Computed values

PbCo2H3O2(PO4)2 (P-1) by r²SCAN+U → volume per atom 10.1 Å³/atom
ordered Rb0.5K0.5Br (Fm-3m) by r²SCAN0 → volume per atom 33.3 Å³/atom
Cs4FeN2I2 (Immm) by r²SCAN+rVV10 → volume per atom 40.3 Å³/atom
Rb3HgF5 (P6_3/mcm) by r²SCAN+rVV10 → volume per atom 18.9 Å³/atom
MgPtSi (Imm2) by DFT-r2SCAN → volume per atom 16.3 Å³/atom
YCo2Pb (Pmma) by DFT-r2SCAN → volume per atom 19.4 Å³/atom
ZnMnO3 (Pnma) by DFT-PBE → volume per atom 9.4 Å³/atom
KNi3P2 (P-3m1) by DFT-r2SCAN → volume per atom 15.9 Å³/atom